{"compound": "rhombohedral AgInOS", "space_group": "R3m", "method": "DFT (r2SCAN)", "remark": "doubtful: it includes the strain energy of another functional's geometry", "energy of formation [eV per atom]": -0.74}
{"compound": "orthorhombic Al3AsSb2", "space_group": "Imm2", "method": "DFT (PBE)", "energy of formation [eV per atom]": -0.26}
{"compound": "Mg6SnSb", "space_group": "Amm2", "method": "rSCAN", "remark": "doubtful: it includes the strain energy of another functional's geometry", "energy of formation [eV per atom]": -0.09}
{"compound": "Ti4HfCN4", "space_group": "R3m", "method": "DFT (PBE)", "remark": "doubtful: it includes the strain energy of another functional's geometry", "energy of formation [eV per atom]": -1.56}
{"compound": "orthorhombic Sr2InSbS6", "space_group": "Pmm2", "method": "DFT (PBE)", "remark": "doubtful: it includes the strain energy of another functional's geometry", "energy of formation [eV per atom]": -0.88}
{"compound": "monoclinic Hf2ZrMoC4", "space_group": "C2/m", "method": "DFT (LDA)", "remark": "doubtful: it includes the strain energy of another functional's geometry", "energy of formation [eV per atom]": -0.73}
{"compound": "trigonal SnC", "space_group": "P3m1", "method": "MACE-MPA-0 (machine-learned potential)", "energy of formation [eV per atom]": 0.73}
{"compound": "trigonal ScGe2SbSe5", "space_group": "P3m1", "method": "MACE-MPA-0 (machine-learned potential)", "remark": "doubtful: it includes the strain energy of another functional's geometry", "energy of formation [eV per atom]": -0.62}
{"compound": "tetragonal FeCoNiPt", "space_group": "P4/mmm", "method": "rSCAN", "remark": "doubtful: it includes the strain energy of another functional's geometry", "energy of formation [eV per atom]": -0.14}
{"compound": "Ge3SSe2", "space_group": "Immm", "method": "DFT (LDA)", "energy of formation [eV per atom]": -0.25}
{"compound": "monoclinic Ta7Mn6Si8", "space_group": "P2/m", "method": "DFT (PBE)", "energy of formation [eV per atom]": -0.29}
{"compound": "Zr3SSe2Te3", "system": "two-dimensional crystal", "method": "DFT (PBEsol)", "remark": "doubtful: it includes the strain energy of another functional's geometry", "energy of formation [eV per atom]": -1.15}